{"compound": "I3F", "space_group": "Cmc21", "method": "rVV10", "formation energy [eV per atom]": -0.81}
{"compound": "HfMo₂SiC₄", "space_group": "P3m1, no. 156", "method": "GGA-PBEsol", "formation energy [eV per atom]": 0.11}
{"compound": "BaPtSn", "space_group": "P6̄m2, no. 187", "method": "r²SCAN", "formation energy [eV per atom]": -0.84}
{"compound": "TaAl2", "space_group": "Cmmm", "method": "RPA@r²SCAN", "formation energy [eV per atom]": -0.25}
{"compound": "AgInGeTe₂S₂", "space_group": "C2, no. 5", "method": "GGA-PBEsol", "formation energy [eV per atom]": -0.25}
{"compound": "TiIrGe", "space_group": "F4̄3m, no. 216", "method": "PET-MAD-S 1.6 (machine-learned potential)", "formation energy [eV per atom]": -0.75}
{"compound": "Zr₂NTe", "space_group": "P6₃/mmc, no. 194", "method": "r²SCAN", "formation energy [eV per atom]": -1.32}
{"compound": "K₂ZrTeO₆", "space_group": "Fm3̄m, no. 225", "method": "r²SCAN+D3(BJ)", "formation energy [eV per atom]": -2.34}
{"compound": "Cd₄ZnS₄Te", "space_group": "Imm2, no. 44", "method": "GGA-PBEsol", "formation energy [eV per atom]": -0.59}
{"compound": "KNaZr₂O₆", "space_group": "Cm, no. 8", "method": "DFT-LDA", "formation energy [eV per atom]": -2.92}
{"compound": "ZrPdGe", "space_group": "P6₃mc, no. 186", "method": "GGA-PBEsol", "formation energy [eV per atom]": -0.89}
{"compound": "CdZn3SeTe3", "space_group": "Pmm2", "method": "PET-OMat-S (machine-learned potential)", "formation energy [eV per atom]": -0.51}
{"compound": "Sc₄MoAl₃", "space_group": "I4/mmm, no. 139", "method": "HSE", "remark": "doubtful: it includes the strain energy of another functional's geometry", "formation energy [eV per atom]": -0.42}
{"compound": "KIn₂ClBr₂", "space_group": "I4/mmm, no. 139", "method": "GGA-PBEsol", "formation energy [eV per atom]": -1.11}
{"compound": "Ga7N2P4As", "space_group": "R3m", "method": "GGA-PBEsol", "formation energy [eV per atom]": -0.23}
{"compound": "TaZrC", "space_group": "P31m", "method": "GGA-PBEsol", "formation energy [eV per atom]": -0.56}
{"compound": "HfNbCSn", "space_group": "P6̄m2, no. 187", "method": "r²SCAN+SOC", "formation energy [eV per atom]": -0.67}
{"compound": "AlScIn2N4", "space_group": "Cmmm", "method": "GGA-PBEsol", "formation energy [eV per atom]": -0.62}
{"compound": "Mg2Cd3ZnSe6", "space_group": "P-4m2", "method": "optB88-vdW", "remark": "doubtful: it includes the strain energy of another functional's geometry", "formation energy [eV per atom]": -0.86}
{"compound": "Fe₈B₃C", "space_group": "P422, no. 89", "method": "SevenNet-l3i5 (machine-learned potential)", "formation energy [eV per atom]": -0.25}
{"compound": "CsKBi₂O₅", "space_group": "P1, no. 1", "method": "DFT-LDA", "remark": "doubtful: it includes the strain energy of another functional's geometry", "formation energy [eV per atom]": -1.49}
{"compound": "CsNaLi₂Se₂", "space_group": "P4mm, no. 99", "method": "PET-MAD-S 1.6 (machine-learned potential)", "formation energy [eV per atom]": -1.34}
{"compound": "Sn₂Pb₅Si", "space_group": "R3m, no. 160", "method": "r²SCAN", "formation energy [eV per atom]": 0.23}
{"compound": "La₃NOS₂", "space_group": "C2/m, no. 12", "method": "r²SCAN+D4", "remark": "doubtful: it includes the strain energy of another functional's geometry", "formation energy [eV per atom]": -2.73}